compound	symmetry	case	method	DOS near E_F (about ±0.4 eV) [states/eV per atom]
CuSn2Sb3	Cc	Ga substituting for Sn (site 2 of 2), 1 in 12	LDA	0.194